Calculated properties

When the (011) surface of NaInSn2 in P212121, #19 is calculated with r2SCAN, the surface energy per unit area is 0.51 J/m^2.
We ran r2SCAN+rVV10 on BiScTe3 in P21/m, #11 and found that its modulus of elasticity in shear is 17 GPa and its E is 43 GPa.
We ran HSE06 on LuAl(BO3)2 in R-3, #148 and found that its net spin moment is 0.00 Bohr magnetons per atom.
We ran HSE06 on TlZnAsO4 in P21 and found that its net spin moment is 0.00 Bohr magnetons per atom.
When AgPbCuHgTe4 in I-4, #82 is calculated with r2SCAN+rVV10, the net spin moment is 0.00 Bohr magnetons per atom.
We ran r2SCAN with spin-orbit coupling on Ag2CdSiTe2Se2 in C2, #5 and found that its overall proportion of VBM spin polarization along one axis from r2SCAN is 94 %, its conduction-band-edge spin splitting calculated with r²SCAN is 5 meV, its linear spin-splitting coefficient at the conduction band minimum (r2SCAN) is 0.36 eV Å, its proportion of Rashba-type spin texture at the CB edge calculated with r²SCAN is 99 %, its fraction of the CBM spin texture along a single axis (r2SCAN) is 59 % and its overall single-axis fraction of the CBM spin texture (r2SCAN) is 59 %.
When Ca8SnN2 in Immm, #71 is calculated with optB86b-vdW, the mass density is 2.58 g/cm3, the decomposition energy ΔE_d (compound minus competing phases) is 41 meV atom⁻¹ and the density of states at the Fermi energy is 0.36 per eV per atom.
When K2Sr(SeO4)2 in R-3m is calculated with r2SCAN+rVV10, the E_form is -1.76 eV/atom.